| compound | space group | case | functional | remark | top optical phonon [cm-1] |
|---|---|---|---|---|---|
| Pd$_{2}$BaP$_{2}$ | I4/mmm, tetragonal | started as I4/mmm | rev-vdW-DF2 | without LO-TO splitting | 246 |
| In$_{2}$GaSb$_{3}$ | Cmcm, orthorhombic | - | PET-MAD-S 1.6 (machine-learned potential) | doubtful: it relaxed to a cell whose proportions differ from the given one's by over 8%; without LO-TO splitting | 189 |
| Sn2GeSiO8 | Cmm2 | - | rigid-ion Morse (force field) | without LO-TO splitting | 943 |
| GaSb | - | sheet | GGA-PBE | without LO-TO splitting | 246 |